Computed values

Compound & System & Theory & Remark & Most stable charge state from VBM to CBM of ML MoS$_{2}$ [e] \\
\hline
O dangling bond (backed by three Hf) with added H near the interface of amorphous HfO2 on monolayer MoS2 & depth in a-HfO$_{2}$ = 2.0 Å, relative to interface 1 & HSE06+D3(BJ) & one site in one model; shallow levels aren't counted; a lower structure may be missing & 0.00 \\
•O=Al2 center near the interface of a-Al$_{2}$O$_{3}$ with single-layer MoS$_{2}$ & depth in a-Al$_{2}$O$_{3}$ = 0.9 Å, relative to interface 2 & r2SCAN+rVV10 & one site in one model; shallow levels aren't counted; a metastable neutral radical may be missing & -1 \\